Calculated properties

an O vacancy with added 2 H near the interface of SiO2 on Si0.75Ge0.25(110) strained to Si, 0.3 Å into the amorphous SiO2 from interface 1; TASK (remark: one site in one model; shallow levels aren't counted); stable charge state across the Si<sub>0.75</sub>Ge<sub>0.25</sub> band gap 0.00 e
near-interfacial V_O in Si<sub>0.75</sub>Ge<sub>0.25</sub>(001)/SiO<sub>2</sub>/HfO<sub>2</sub> (Si<sub>0.75</sub>Ge<sub>0.25</sub> pseudomorphic to Si), d = 2.5 Å from interface 1 (upper Si<sub>0.75</sub>Ge<sub>0.25</sub>(001)/a-SiO<sub>2</sub> interface) into amorphous SiO<sub>2</sub>, coordinated by 2 Si; r2SCAN (remark: one site in one model; shallow levels aren't counted); stable charge state across the Si<sub>0.75</sub>Ge<sub>0.25</sub> band gap 0.00 e
Al on Si's site near the interface of pseudomorphic Si0.75Ge0.25 on Si(001), 2.1 Å deep in Si<sub>0.75</sub>Ge<sub>0.25</sub>, measured from interface 1, 4-fold coordinated by Si; TASK (remark: one site in one model; shallow levels aren't counted); stable charge state across the Si<sub>0.75</sub>Ge<sub>0.25</sub> band gap -1 e